Computed values

According to OFR2, a neutral tin-on-gold antisite defect in AuSnSb (P3m1, trigonal) (supercell of 27 atoms) has a density of states within about 0.4 eV of the Fermi level of 0.515 states/eV per atom.

According to HSE06, a neutral zinc-on-aluminum antisite defect (site 2 of 3) in Ba2Ag3ZnAl4 (P-4m2, tetragonal) (supercell of 40 atoms) has a density of states within about 0.4 eV of the Fermi level of 0.527 states/eV per atom.

According to PBEsol, a neutral cobalt-on-manganese antisite defect in MnCo2Al4 (R-3m, rhombohedral) (supercell of 42 atoms) has a density of states within about 0.4 eV of the Fermi level of 0.532 states/eV per atom, a spin polarisation near the Fermi level of -0.54 %, a net spin moment of the cell of 2.859 μB and a largest spin moment on one atom of 2.664 μB.

According to rMS-RPBEl, ordered ScTe0.25Se0.75 (Pm-3m, cubic) has a density of states within about 0.4 eV of the Fermi level of 0.675 states/eV per atom.

At the r2SCAN+SOC level, a neutral Au-on-Sb antisite in Au2Ga2Sb (P63/mmc) (30-atom cell) shows a density of states within about 0.4 eV of the Fermi level of 0.333 states/eV per atom.

At the LDA level, tin-site lead in Pd2Sn (Pnma, orthorhombic) (1/8 substitution) shows a density of states within about 0.4 eV of the Fermi level of 0.369 states/eV per atom.

According to HSE06, Ti4BiSb3 (R3, rhombohedral) has a density of states within about 0.4 eV of the Fermi level of 0.443 states/eV per atom and an energy of mixing from TiBi and TiSb in the P213 structure of 5.588 meV/atom.

At the TASK level, Ca2RuIr3Si4 (P-4m2, tetragonal) shows a density of states within about 0.4 eV of the Fermi level of 0.400 states/eV per atom.